Simulation summary

* ordered Zr0.5Ti0.5TaSi in Amm2, no. 38, at 9 GPa: LDA density of states within about 0.2 eV of the Fermi level 0.834 states/eV per atom